First-principles data

formula, symmetry, case, method, theoretical bandgap [eV], observed
monoclinic molybdenum(IV) selenide, C2/m, at 0.5 gigapascals, LDA, 0.00, "MoSe2 (2H, P63/mmc) at ambient pressure: band gap 1.1 eV (indirect, bulk)"